Calculated properties

At the r2SCAN level, Co2TaB2 (#11) shows a plasma frequency of 3.18 eV, a rms Fermi velocity of 2.88 ×10⁵ m/s, a resistivity times mean free path of 15.3 ×10⁻¹⁶ Ω m², a lowest plasma frequency of 2.68 eV, a highest plasma frequency of 3.65 eV and a resistivity times mean free path along best axis of 13.7 ×10⁻¹⁶ Ω m².
According to r²SCAN+rVV10, Sc2BaSb2 (#139) has a plasma frequency of 2.44 eV, a rms Fermi velocity of 3.68 ×10⁵ m/s, a resistivity times mean free path of 32.4 ×10⁻¹⁶ Ω m², a lowest plasma frequency of 2.23 eV, a highest plasma frequency of 2.79 eV and a resistivity times mean free path along best axis of 29.8 ×10⁻¹⁶ Ω m².